wurtzite GaN in P63mc, Si on N's site, charge 0, spin 1/2, about C1 symmetry, nucleus: Ga with 3 N at 1.93 to 1.96 Å and 1 Si at 2.23 Å, 2.23 Å from the atom with the most spin
functional: HSE06 hybrid DFT
nuclear quadrupole coupling constant (NQCC) of gallium-69: 11.9 MHz
asymmetry of the EFG tensor: 0.75
spin density integrated over the atom's Voronoi cell: 0.038 electrons
spin-up minus spin-down s occupation in the atom's PAW sphere: 0.002 electrons
p-projected spin magnetization within the atom's PAW sphere: 0.018 electrons
d-projected spin magnetization within the atom's PAW sphere: 0.008 electrons

beta-gallia in C2/m, O vacancy neighboring O-site N, charge +2, spin 1/2, on the O site with 4 Ga at a mean 2.01 Å and the O site with 3 Ga at a mean 1.87 Å, about C1 symmetry, nucleus: Ga with 6 O at 1.92 to 2.09 Å, 3.43 Å from the atom with the most spin
functional: HSE06 hybrid DFT
nuclear quadrupole coupling constant (NQCC) of gallium-69: 12.4 MHz
asymmetry of the EFG tensor: 0.36
spin density integrated over the atom's Voronoi cell: -0.001 electrons